Simulation summary

DFT (PBEsol) run on orthorhombic ScSi (space group Cmcm, #63), point defect v_{Sc} (remark: the same calculation in r2SCAN missed its lab check on diffusion in compounds) finished: defect formation energy (effective), E_f^eff, for the on-stoichiometry crystal at 300 °C = 2.26 eV
r2SCAN+rVV10 run on Si(110) surface with each topmost Si atom bonded to one F atom, etch step (*Si)(*SiF)2SiF + H2O(g) → (*Si)(*SiF)SiF(OH) + *SiHF (H2O breaking the Si-Si chain bond), A_cell = 1.25 nm² (remark: not checked against measurements) finished: binding energy of the reactant to the surface (negative if bound) = -0.43 eV, product energy minus the sum of the isolated reactant energies = -0.24 eV
r2SCAN meta-GGA run on 4H-SiC, point defect Li_{C}, 4H, Li_C(k), q = +3, Li atom relaxed off-site, akin to an Li_i–vacancy complex finished: shortest Li–C distance among the neighbors of Li and of its initial site = 1.93 Å, k_stretch(Li–C) for the C closest to Li among those adjacent to it or to its initial site = 4.9 eV/Å², Li–C distance for the 2nd to 3rd nearest C atoms among the neighbors of Li and of its initial site = 1.95 Å, longitudinal force constant between Li and each of the 2nd to 3rd nearest C atoms neighboring it or its starting site = 4.3 eV/Å², d(Li–Si) for the 2 closest Si neighboring Li or its starting site = 2.30 Å, Li–Si stretching force constant for the 2 nearest Si atoms among the neighbors of Li and of its initial site = 4.7 eV/Å²
r2SCAN meta-GGA run on a-InGaZnO₄ cooled at a rate of 270 × 10¹² K/s, Ga atom (bonded to 4 O and 1 H; to 4 O without the defect; 1.79 Å from the defect) at an O vacancy holding two H (charge 0; as two H on metals; the missing O was bonded to 2 In and 2 Zn; nearest metals Zn at 1.8 Å, Zn at 2.0 Å, In at 2.2 Å, Ga at 3.4 Å and Ga at 3.5 Å) (remark: such values missed their lab check; a learned potential made the glass; includes a lasting rearrangement of the glass) finished: ⁷¹Ga C_Q = 14.7 MHz, asymmetry parameter of the nuclear quadrupole interaction = 0.87
r2SCAN+rVV10 run on initially bare cubic TaN(100), after replacing 7.8 N per nm² by 3 F each, 0.77 nm² slab cell (remark: a rebuilt layer, which a real surface needn't reach; r2SCAN+rVV10's magnetism here may be an artefact; the slab may be too thin; the starting surface has a lower form) finished: mean q_Bader(Ta) before modification, lifted surface Ta bonded to 2 added F atoms = 1.65 e, average Bader atomic charge after the modification, for lifted surface Ta bonded to 2 of the added F = 1.59 e, ⟨d(Ta–N)⟩ before modification (unbroken back bonds, lifted surface Ta bound to 2 added F) = 2.253 Å, mean intact Ta–N back-bond length after modification for a raised surface Ta atom bound to 2 added F = 2.184 Å
ωB97X-D3(BJ) run on gaseous MgMe(OH), name: hydroxo(methyl)magnesium finished: zero-point vibrational energy (ZPVE) = 1.271 eV, smallest harmonic wavenumber = 122 cm^-1, maximum harmonic vibrational wavenumber = 4084 cm^-1
ωB97M-V/SMD//B3LYP-D4 with no outer waters run on [HfF₂(OH)₃(H₂O)]⁻ in aqueous solution, octahedral structure, 2S + 1 = 1 finished: Hf partial atomic charge (IAO) = 1.73 e, average IAO charge per F ligand = -0.64 e, net charge of the inner-sphere water molecule in the intrinsic atomic orbital basis = 0.16 e, mean IAO fragment charge per hydroxido ligand = -0.54 e, IAO partial charge of the most positively charged hydrogen atom = 0.432 e
rev-vdW-DF2 run on cyclo[C(CH₂CH₃)CH₂CHCHCHCH]* on Ru(0001) finished: net charge of the adsorbed species by Bader analysis = -0.41 e, adsorbate-induced work function change, one adsorbate per 1.02 nm² = -1.15 eV, highest unscaled harmonic adsorbate frequency ω_max = 3052 cm^-1
LDA on r2SCAN+rVV10 geometries run on free-standing ZrO₂ slab (parent phase: monoclinic P21/c, orientation: (001), cation layers: 6), after adsorption of 2 NH₃ per 27 Å² on each of the two surfaces (remark: not checked against measurements; sensitive to the arrangement of H) finished: absolute difference in E_vac between the top and bottom surfaces = 0.00 eV
PBE0-D3(BJ)//ωB97X-D3(BJ) run on reaction RuI(CO)₃(g) → RuI(CO)₂(g) + CO(g) (remark: not checked against measurements) finished: BDE at 0 K = 1.43 eV
LDA on r2SCAN+rVV10 geometries run on MFM capacitor at 0 V (ferroelectric: Pca21 ZrO₂ (111), both electrodes: Pt (111)), single-domain film of 6 cation layers, sharp interfaces, fcc Pt electrodes strained to the film lattice, P relative to cubic fluorite (remark: the same calculation in r2SCAN+rVV10 missed its lab check; includes any change in the interface's bonding) finished: n-type SBH difference between polarization states (away from minus toward the electrode) = 0.08 eV
HSE06 ΔSCF on r2SCAN geometries run on AlN, Nᵢ–Nᵢ center, charge +2, atom: Al with 5 N at 1.79 to 2.32 Å and 2 Al at 2.60 to 2.61 Å, 1.8 Å from the defect (remark: such values missed their lab check, which had only other elements) finished: Al 2p core-electron binding energy shift (ΔCEBE) relative to the pristine lattice = 1.42 eV
ωB97M-V/SMD//B3LYP-D4 run on the aqueous cleavage of the Si-O bond of Si(CH2NH2)(OH)2-OSiH3 (a cluster model of a low-k film or a silane's monolayer) by water (helped by H3PO4), 3 further explicit waters, etchant at 1 mol/L, associative path (remark: this method missed its lab check) finished: G_rel of the reactant complex (RC) at 25 °C, with the infinitely separated reactants set to zero = -50.5 kJ/mol, Gibbs free energy of the first transition state (Si-O bond formation) relative to the separated reactants at 25 °C = -15.2 kJ/mol, free energy of intermediate 1 (adduct) at 25 °C with respect to the separated reactants = -16.1 kJ/mol, relative free energy of the second transition structure (H transfer) at 25 °C, with the sum of the isolated reactants set to zero = -0.1 kJ/mol, second-intermediate free energy referenced to the free reactants (adduct, 25 °C) = -4.2 kJ/mol, relative Gibbs energy of TS3 (Si-O scission and H transfer, 25 °C, separated reactants = 0) = -0.7 kJ/mol
HSE06 hybrid DFT run on As on Ga's site near the interface of Al2O3 on As-terminated In0.5Ga0.5As(001), 8.4 Å into the In0.5Ga0.5As from interface 2, the lower As-terminated (001) face of In0.5Ga0.5As against Al2O3, at a site bonded to 4 As (remark: one site in one model; this method missed its lab check) finished: vertical charge transition level above the In₀.₅Ga₀.₅As VBM (charge +1 → 0) = 0.57 eV, relaxation energy after the vertical transition from charge +1 to 0 = 0.12 eV, vertical charge transition level above the In₀.₅Ga₀.₅As VBM (charge 0 → +1) = 0.32 eV, relaxation energy after the vertical transition from charge 0 to +1 = 0.13 eV, mass-weighted atomic displacement on charge capture or emission, ΔQ (+1/0) = 2.9 amu^½ Å
rev-vdW-DF2//r2SCAN+rVV10 run on clean molybdenum (110) surface, reaction Mo(PhEt)2 → C16H19Mo* + H* (by C-H scission; Mo(PhEt)2 = bis(ethylbenzene)molybdenum) at a full inhibitor layer of butanal (bound by butanal → C4H7O* + ½ H2; 5.9 per nm²), in-plane cell area 1.54 nm² (remark: not checked against measurements) finished: energy change of reaction from isolated reactants to adsorbed products = 2.06 eV
rev-vdW-DF2//r2SCAN+rVV10 run on clean tungsten (110) surface, reaction SiMe2(nOct)(NMe2) → SiMe2(nOct)* + NMe2* (SiMe2(nOct)(NMe2) = (dimethylamino)dimethyl(octyl)silane), in-plane cell area 1.48 nm² (remark: r2SCAN+rVV10 missed its lab check on barriers; a lower path may exist; crowded by its periodic images) finished: activation barrier relative to the adsorbed state = 0.74 eV, ETS − E(separated reactants) = -1.16 eV
r2SCAN ΔSCF on r2SCAN+rVV10 geometries run on hydroxylated monoclinic HfO2(-111), with 2.3 terminal OH and 2.3 bridging OH per nm², surface Hf atom (bonded to 6 O, and to O of the adsorbate; 1.6 Å below the adsorbate-free surface's top heavy atom; one of 2 alike) beside the adsorbed product of the step O-H* + Si(OEt)4 → O-Si(OEt)3* + EtOH, coverage 0.76 per nm² (remark: its lab check passed, but had no case like this; the product may have lower forms; less sure for a transition metal in a compound) finished: Hf 4f7/2 core-level shift with respect to the substrate line = 0.18 eV, initial-state Hf 4f7/2 chemical shift referenced to the substrate signal = 0.05 eV, final-state term of ΔEB(Hf 4f7/2) relative to the substrate peak = 0.13 eV
rev-vdW-DF2 run on bare Cu(111) substrate, ordered monolayer of the thiol C11H24OS (R-SH → RS* + ½ H2, R = 11-hydroxyundecyl), 1-molecule cell, 4.55 molecules/nm² (remark: this kind of calculation missed its lab check; without the metal adatoms that real thiolates bind) finished: adlayer thickness from the outermost atom of the uncoated surface to that of the adsorbates, disregarding hydrogen = 13.9 Å
LAK + Boltzmann transport with a constant relaxation time run on cubic LuTl₃ (space group Pm3̄m, #221), crystal structure from r2SCAN (remark: the same calculation in r2SCAN missed its lab check on Hall coefficients for a constant mean free path) finished: ordinary RH at 295 K (low-field limit, negative if electron-like) = -2.31 ×10⁻¹⁰ m³/C
HSE06 on r2SCAN geometries run on amorphous In-Ga-Zn oxide (In:Ga:Zn = 2:1:1), O atom (bonded to 2 In and 1 Ga; 2.53 Å from the defect) at an O vacancy holding one H (charge -1; as H on metal; the missing O was bonded to 1 In and 2 Ga; nearest metals Ga at 1.8 Å, In at 2.1 Å, Ga at 2.7 Å, In at 3.2 Å and Zn at 3.3 Å) (remark: such values missed their lab check; a learned potential made the glass; it may ionize in a larger cell; metals trap two of the electrons, and in HSE06 such forms are almost never as stable as charge +1; includes a lasting rearrangement of the glass) finished: nuclear quadrupole coupling constant C_Q of ¹⁷O = 5.36 MHz
PBEsol + non-self-consistent spin-orbit coupling on rescaled r2SCAN geometries run on cubic Au (space group Fm3̄m, #225), free-standing 0.73 nm thick (110) film, 5-layer slab finished: density of states at the Fermi level = 0.318 states/(eV atom)
vdW-DF2 run on NH₃ on unpassivated TiC(100), adsorbed as the whole molecule, 0.82 per square nanometre finished: shortest N-Ti bond length between adsorbate and surface = 2.36 Å
PBEsol + defect scattering theory run on cubic NiAl (space group Pm3̄m, #221), point defect Pt_{Ni} (remark: not checked against measurements; spin-orbit coupling would change it) finished: residual resistivity per atomic percent in the dilute limit = 0.881 μΩ cm per at.%
rev-vdW-DF2 run on the reaction CNH2* → NH2* + C* on Si-terminated CoSi2(111) finished: d(C–N) at the transition state for the bond being cleaved = 2.32 Å, ν_imag of the transition state (magnitude, slab frozen) = 257 cm^-1, net charge on the adsorbate at the saddle point (Bader partitioning) = -1.97 e, E_ZPE(TS) − E_ZPE(IS) = -0.10 eV
DD-RSH-CAM run on A-La₂O₃, point defect N_{O}, substitutional site 1a, first coordination shell 6 × La and 6 × O, average site-to-neighbour distance 2.94 Å (remark: this charge state isn't settled) finished: distance between N and its nearest neighbor La in the -1 charge state = 2.68 Å, off-center displacement of N (charge state -1) = 0.01 Å
r2SCAN meta-GGA run on Ag (space group Fm-3m), (111) surface, 16.6 Å slab, relaxed in the 1×1 cell, cut between atomic planes 2.37 Å apart, for the outermost Ag atom finished: vertical shift from the bulk lattice site (positive towards the vacuum) = -0.02 Å, lateral displacement relative to the bulk-terminated position = 0.00 Å, net Bader charge = -0.02 e, minimum Ag-Ag distance = 2.9 Å
harmonic transition-state theory on rev-vdW-DF2 run on the reaction TaCp(CO)* → Ta(CO)* + (Cp)* on Si-terminated TaSi2(10-12) (remark: this method missed its lab check on barriers; the surface itself rearranges; the barrier may be too low, as DFT didn't follow the whole path; a much lower path may exist; DFT didn't follow the whole path) finished: 200 °C forward rate constant, log10(k/s⁻¹) = -23.4, 300 °C forward rate constant, log10(k/s⁻¹) = -16.9, 400 °C forward rate constant, log10(k/s⁻¹) = -12.4, log10 of the reverse rate constant in s⁻¹ at 300 °C, per site at unit coverages = -4.7
transition-state theory on r2SCAN+rVV10 run on amorphous SiO₂ with 4.1 OH/nm², reaction O-H* + Si(OEt)4 → O-Si(OEt)3* + EtOH (first ligand exchange), in-plane supercell area 1.45 nm² (remark: this method missed its lab check on barriers; one patch of a glass that a learned potential made) finished: common logarithm of the rate constant in s⁻¹ for the adsorbed reactant to cross the barrier at 100 °C = -4.6, common logarithm of the rate constant in s⁻¹ for the adsorbed reactant to cross the barrier at 200 °C = -0.9, common logarithm of the rate constant in s⁻¹ for the adsorbed reactant to cross the barrier at 300 °C = 1.4, common logarithm of the rate constant in s⁻¹ for the adsorbed reactant to cross the barrier at 400 °C = 3.1
r2SCAN meta-GGA run on rock-salt GaN with 18.8% Ge substitution and 6.25% compensating cation vacancies (both per cation site), zero stress, one Ga₃₆Ge₉N₄₈ special quasirandom structure (SQS) (remark: the same calculation in HSE06 missed its lab check) finished: theoretical Eg (counting any defect levels) = 1.41 eV
r2SCAN ΔSCF on r2SCAN+rVV10 geometries run on β-Si3N4(0001) with 6.0 NH2 and 6.0 NH per nm², W atom (in C6O6W; bonded to 6 C) of reacted W(CO)6 (turned into C6H2NO6W (with NH2 from the slab, on Si)), coverage 0.67 per nm² (remark: its lab check passed, but had no case like this; its calibration, in a metal, may not carry over; other products may be lower; less sure for a transition metal in a compound) finished: W 4f7/2 BE (vs. E_vac of the adsorbate-free surface, one-point calibration to experiment) = 35.39 eV
r2SCAN+rVV10 run on zinc blende AlN with B on 2.08% of the cation sites, stress-free, one quasi-random Al47BN48 cell (remark: not checked against measurements) finished: energy relative to the wurtzite-type (B4) structure = 47.0 meV per formula unit
r2SCAN + Kubo-Greenwood on PBEsol geometries run on Ir₈₀N₂₀ with an amorphous structure, quenched from the liquid, stationary atoms (remark: this method missed its lab check on glasses; some light atoms bonded to each other; a learned potential made the glass) finished: ρ(T → 0) = 120 micro-ohm cm